When AlVO3 in C2/m (magnetic ordering: UUD) is calculated with vdW-DF2, the theoretical bandgap is 0.00 eV.
We ran DFT (LDA) on Pd4AuCuSn4 in Pm and found that its theoretical bandgap is 0.00 eV.